HSE06 run on AsInSe [P3m1] finished: calculated band gap = 0.16 eV
an independent-particle absorption spectrum (r²SCAN, shifted to HSE06's gap) run on yttrium aluminum selenide YAlSe3 [P2_1/c], gap: HSE06, wavelength: 589, thickness: 500 finished: calculated height of the onset of absorption above the band gap = 0.27 eV, refractive index at 589 nm = 2.55, birefringence at 589 nm = 0.012
r²SCAN+rVV10 run on strontium copper oxide Sr4Cu2O7 [P2_1/c] finished: calculated band gap = 1.08 eV
r²SCAN+rVV10 run on scandium(III) selenide [Fddd] finished: formation energy = -1.98 eV/atom
r²SCAN run on hafnium aluminum carbide HfAl4C4 [P-3m1] finished: volume = 11.7 Å³/atom
r²SCAN+U run on calcium vanadium oxide Ca3V5O12 [R-3c] finished: magnetic moment = 0.35 μB/atom
a search for surface states (r²SCAN+rVV10) run on Ga4Sb2SeSn [I-4] (remark: may differ on a face or cut of like energy; a narrow gap among heavy atoms, without spin-orbit coupling) finished: calculated semilocal surface band gap = 0.17 eV
r²SCAN run on aluminum telluride [Cc] finished: shear modulus = 18 GPa, Young's modulus = 45 GPa